ωB97X-D3(BJ) run on gaseous Ru(CO)4(CNMe)⁻, doublet, in loosely held pieces, anion of: tetracarbonyl(methyl isocyanide)ruthenium finished: shortest Ru-C distance = 1.881 Å
HSE06 on r2SCAN+rVV10 geometries run on Pca2₁ Hf0.5Zr0.5O2 with 6.25% Ge on the cation sites, (111) film, +1% biaxial strain, one Hf15Zr15Ge2O64 SQS (remark: not checked against measurements) finished: calculated band gap (counting any defect levels) = 5.57 eV
r2SCAN+rVV10 run on a-Al2O3 (7.2 OH/nm²), reaction O-H* + WF6 → O-WF5* + HF at a full inhibitor layer of aniline (bound by aniline + OH* → C6H6N* + H2O; 4.5 per nm²), less one molecule per cell,, slab cell with a surface area of 1.11 nm² (remark: not checked against measurements; one patch of a glass that a learned potential made; other bonds change too; the slab has a lower form) finished: reaction energy (from the separated reactants to the separated products) = 0.06 eV
HSE06-D3//r2SCAN+rVV10 run on HBr on fluorinated bixbyite In2O3(111) (3.4 bridging F/nm²), molecular adsorption, coverage 0.56 nm⁻² (remark: not checked against measurements; at best metastable, as a reacted form is lower in r2SCAN+rVV10) finished: adsorption energy (negative if bound) = -0.55 eV
rev-vdW-DF2 run on I abstraction from SiI2N(C(CH3)(NCH3))(CH3)* by the Si-terminated CoSi2(111) surface to give SiIN(C(CH3)(NCH3))(CH3)* and I* finished: Si-I distance in the transition state (breaking bond) = 2.74 Å, magnitude of the transition state's imaginary frequency (rigid slab) = 33 cm-1, net Bader charge on the adsorbate in the transition state = -0.29 e, zero-point correction to the forward barrier = -0.01 eV
r2SCAN ΔSCF on r2SCAN+rVV10 geometries run on RuAl(110) (clean surface), C atom (bonded to 3 H and C; one of 2 alike) of intact adsorbed ZnEt2, surface coverage 1.00 nm⁻² (remark: its lab check passed, but had no case like this; at best metastable, as a reacted form is lower) finished: core-level C 1s binding energy (from the Fermi level, calibrated to one measured line) = 284.37 eV
HSE06+rVV10 on r2SCAN+rVV10 geometries run on one Ga atom on free-standing monolayer h-BN with a four-atom hole (one N and its three neighbours) (remark: the same calculation in r2SCAN+rVV10 missed its lab check) finished: binding energy (at its deepest site, against the free atom, positive if bound) = 6.74 eV, energy relative to an adatom on the pristine sheet (at its deepest site) = -6.43 eV
B2GP-PLYP-D3(BJ)//ωB97X-D3(BJ) run on dissociative attachment of a free electron to TiH2F2 (gas phase, products TiHF2⁻ and H) (remark: not checked against measurements) finished: thermochemical threshold energy at 0 K = 1.26 eV
rev-vdW-DF2//r2SCAN+rVV10 run on clean Si(001)-2×1, reaction H2O(g) → OH* + H* (dissociative adsorption) at the two atoms of one dimer (bare Ge and bare Ge), 2.36 nm² cell (remark: r2SCAN+rVV10 missed its lab check on barriers) finished: transition-state energy (relative to the separated reactants) = 0.30 eV, reverse barrier = 1.28 eV
r2SCAN-D4//ωB97X-D3(BJ) run on dissociative attachment of a free electron to MoCl2(CO)3 (gas phase, products MoCl(CO)3⁻ and Cl) (remark: not checked against measurements; a ground state's spin is unsure) finished: thermochemical threshold energy at 0 K = -0.40 eV
ωB97M-V/C-PCM//B3LYP-D4 run on the aqueous cleavage of the Si-N bond of Si(NHSiH3)F2-NHSiH3 (a cluster model of silicon nitride) by HF, 3 further explicit waters, etchant at 1 mol/L, associative path (remark: this method missed its lab check; the change with temperature is unreliable; ωB97M-V's Si-N barriers are far below those from measured etch rates) finished: log10 of the Eyring rate per bond in s⁻¹ (80 °C, 1 mol/L of etchant) = 4.2
r2SCAN + spin-orbit coupling + Boltzmann transport with a constant mean free path run on Ca5Hg3 (I4/mcm), r2SCAN structure (remark: not checked against measurements) finished: transverse orbital magnetoresistance Δρ/ρ (averaged over three axes, with field times mean free path at 100 T nm) = 4.5 %, transverse orbital magnetoresistance Δρ/ρ (averaged over three axes, with field times mean free path at 1000 T nm) = 85 %, longitudinal orbital magnetoresistance Δρ/ρ (averaged over three axes, with field times mean free path at 100 T nm) = 1.5 %, longitudinal orbital magnetoresistance Δρ/ρ (averaged over three axes, with field times mean free path at 1000 T nm) = 20 %
harmonic transition-state theory on r2SCAN+rVV10//rev-vdW-DF2 run on reaction Pt(MeCp)(CH3)2* → Pt(CH3)2* + (MeCp)* on Pt(111) (remark: the same calculation in rev-vdW-DF2 missed its lab check on barriers) finished: log10 of the forward rate constant in s⁻¹ (200 °C) = 9.3, log10 of the forward rate constant in s⁻¹ (300 °C) = 10.1, log10 of the forward rate constant in s⁻¹ (400 °C) = 10.7, log10 of the backward rate constant in s⁻¹ (300 °C, per site at unit coverages) = 4.9
ωB97X-D3(BJ) run on gaseous GeCl2(OH)2⁻, doublet, anion of: dichlorodihydroxygermane finished: highest Hirshfeld spin population on one Cl atom = 0.18, Hirshfeld spin population on each hydroxo ligand = 0.07
harmonic transition-state theory on RPBE//rev-vdW-DF2 run on RhCl(PF3)2* dissociation into RhCl(PF3)* and PF3* on Si-precovered Rh(111) (10.2 Si/nm²), lateral cell area: 1.57 nm² (remark: the surface itself rearranges; only an estimate, as no saddle converged; may be too fast, as any rise to the separated fragments isn't counted) finished: log10 of the reaction probability per collision from the gas (300 °C) = 0.0
r2SCAN run on In-Ga-Zn oxide (amorphous, 3:1:2 metal atomic ratio), O atom (bonded to 1 In and 3 Zn at 1.95 to 2.09 Å), melt-quench model no. 2, without defects (remark: such values missed their lab check; a learned potential made the glass) finished: quadrupole coupling C_Q of ¹⁷O = 3.26 MHz, field-gradient asymmetry η = 0.46